Computed values

crystal & method & remark & static dielectric constant \\
\hline
amorphous Hf63Ta16La14Sc7 oxide & r²SCAN & a learned potential made the glass & 21.121 \\
AlMgON glass (26.2 at.% Al, 23.2 at.% Mg, 26.8 at.% O and 23.8 at.% N) & r²SCAN & a learned potential made the glass & 10.110 \\
zirconium lanthanum oxide glass (La/(Zr+La) = 0.35) & r²SCAN & a learned potential made the glass & 23.551 \\
AlSiON glass (24.5 at.% Al, 17.7 at.% Si, 28.9 at.% O and 28.9 at.% N) & r²SCAN & a learned potential made the glass & 8.667 \\
aluminum hafnium titanium oxide glass (Hf/(Al+Hf+Ti) = 0.27, Ti/(Al+Hf+Ti) = 0.27) & r²SCAN & a learned potential made the glass & 16.715 \\
Si-O glass (7 at.% O, balance Si, density 2.329 g/cm³) & r²SCAN & a learned potential made the glass & 15.380 \\
S-Se-As-Ge glass (29 at.% Se, 18 at.% As and 11 at.% Ge, balance S) & r²SCAN & a learned potential made the glass & 7.519 \\
zirconium aluminum lanthanum oxide glass (Zr$_{0.81}$Al$_{0.13}$La$_{0.06}$O$_{1.905}$) & r²SCAN & a learned potential made the glass & 22.877 \\
amorphous Al94Si6 oxynitride with 28% N & r²SCAN & a learned potential made the glass & 8.506 \\
Ge-As-Se glass (33 at.% As and 33 at.% Se, balance Ge) & r²SCAN & a learned potential made the glass & 16.580 \\
amorphous Zr81Y19 oxynitride with 36% N & r²SCAN & a learned potential made the glass & 28.032 \\
aluminum boron silicon oxide glass (B/(Al+B+Si) = 0.33, Si/(Al+B+Si) = 0.11) & r²SCAN & a learned potential made the glass & 6.347 \\
hafnium aluminum zirconium oxide glass (Al/(Hf+Al+Zr) = 0.17, Zr/(Hf+Al+Zr) = 0.15) & r²SCAN & a learned potential made the glass & 18.216 \\
silicon phosphorus yttrium oxide glass (P/(Si+P+Y) = 0.25, Y/(Si+P+Y) = 0.12) & r²SCAN & a learned potential made the glass & 4.972 \\
amorphous Ge36Se64 & r²SCAN & a learned potential made the glass & 9.200 \\
YLaON glass (30.8 at.% Y, 13.2 at.% La, 35.8 at.% O and 20.1 at.% N) & r²SCAN & a learned potential made the glass & 24.770 \\
tantalum yttrium hafnium oxide glass (Ta$_{0.76}$Y$_{0.13}$Hf$_{0.11}$O$_{2.315}$) & r²SCAN & a learned potential made the glass & 18.134 \\
tin zinc gallium oxide glass (Zn/(Sn+Zn+Ga) = 0.37, Ga/(Sn+Zn+Ga) = 0.25) & r²SCAN & a learned potential made the glass & 15.633 \\
SiLaON glass (30.2 at.% Si, 11.8 at.% La, 18 at.% O and 40 at.% N) & r²SCAN & a learned potential made the glass & 13.257 \\
silicon boron oxide glass (Si$_{0.82}$B$_{0.18}$O$_{1.91}$) & r²SCAN & a learned potential made the glass & 3.734 \\
hafnium tantalum oxide glass (Ta/(Hf+Ta) = 0.34) & r²SCAN & a learned potential made the glass & 18.660 \\
Si-Ge-O glass (cation ratio Si:Ge = 68:32) & r²SCAN & a learned potential made the glass & 4.197 \\
ITZO glass (In:Sn:Zn = 68:21:11) & r²SCAN & a learned potential made the glass & 15.290 \\
hafnium aluminum oxide glass (Al/(Hf+Al) = 0.26) & r²SCAN & a learned potential made the glass & 16.260 \\
tin aluminum germanium oxide glass (Al/(Sn+Al+Ge) = 0.38, Ge/(Sn+Al+Ge) = 0.07) & r²SCAN & a learned potential made the glass & 13.046 \\
titanium silicon niobium oxide glass (Si/(Ti+Si+Nb) = 0.34, Nb/(Ti+Si+Nb) = 0.3) & r²SCAN & a learned potential made the glass & 13.399 \\
HfSiON glass (29.7 at.% Hf, 7 at.% Si, 43 at.% O and 20.3 at.% N) & r²SCAN & a learned potential made the glass & 17.917 \\
Hf-Ti-Si-O glass (cation ratio Hf:Ti:Si = 50:26:24) & r²SCAN & a learned potential made the glass & 15.830 \\
SiLaON glass (30.8 at.% Si, 11.4 at.% La, 15.6 at.% O and 42.2 at.% N) & r²SCAN & a learned potential made the glass & 13.291 \\
hafnium lanthanum aluminum lutetium oxide glass (La/(Hf+La+Al+Lu) = 0.26, Al/(Hf+La+Al+Lu) = 0.14, Lu/(Hf+La+Al+Lu) = 0.07) & r²SCAN & a learned potential made the glass & 17.725 \\
amorphous Ge41Sb25Se34 & r²SCAN & a learned potential made the glass & 25.278 \\
SiLaON glass (32.1 at.% Si, 9 at.% La, 21.2 at.% O and 37.7 at.% N) & r²SCAN & a learned potential made the glass & 11.560 \\